Simulation summary

Crystal	Symmetry	Case	Functional	Remark	Result
ordered inverse spinel SnZn2O4	P4122	yttrium-for-tin substitution (YSn), atoms exchanged with reservoirs of the pure elements	hybrid DFT (HSE06)	a hybrid suits this metal reservoir poorly; not checked against measurements	formation energy (EF = Eg/2) -2.82 eV; equilibrium charge state for a mid-gap Fermi level -1 e; formation energy in the +1 charge state with the Fermi level at the valence band maximum -2.76 eV; formation energy in the -1 charge state with the Fermi level at the valence band maximum -1.17 eV
ordered Sc0.125Al0.875N	Cm	iridium-for-aluminum substitution (IrAl), ordered alloy, Wyckoff position 2a, coordinated by 4 N at an average distance of 1.91 Å, chemical potentials referenced to the elemental phases	r2SCAN with HSE06 band edges	not checked against measurements	formation energy (EF = Eg/2) 7.05 eV; equilibrium charge state for a mid-gap Fermi level 0.00 e
wurtzite CdSe	P63mc	Er on Cd's site, with the pure elements as reservoirs	rev-vdW-DF2 with HSE06 band edges	the guest's 4f shell is frozen; not checked against measurements	formation energy (EF = Eg/2) -2.60 eV; equilibrium charge state for a mid-gap Fermi level 1 e
cubic Sc2O3	Ia-3	Ba on Sc's site, on the 8a site with 6 O neighbours at a mean 2.12 Å, with the pure elements as reservoirs	r2SCAN with HSE06 band edges	not converged with the cell's size; not checked against measurements	formation energy (EF = Eg/2) 5.23 eV; equilibrium charge state for a mid-gap Fermi level -1 e